First-principles data

Within transition-state theory on r2SCAN+rVV10, one CO2 molecule in amorphous SiO2 of low density (at one cell's bottleneck, in a ring of 9 Si and 9 O atoms, centred 2.83 Å from the nearest atom of the undisturbed glass, closest contact C to O 2.89 Å) (remark: not checked against measurements; the glass is a bond-switching model; uncertain by an order of magnitude or more; a real film may be far more permeable) is found to have a cell-specific log10 permeability (mol/(m s Pa), dilute gas, T = 200 °C) of -12.8, a cell-specific log10 permeability (mol/(m s Pa), dilute gas, T = 400 °C) of -13.4 and a cell-specific log10 permeability (mol/(m s Pa), dilute gas, T = 900 °C) of -13.9.